When Ag2Li2SO (#71) is calculated with revPBE+D3(BJ) (remark: doubtful: it includes the strain energy of another functional's geometry), the ΔE_mix vs. I4/mmm LiAgO and I4/mmm LiAgS is 3.357 meV atom⁻¹.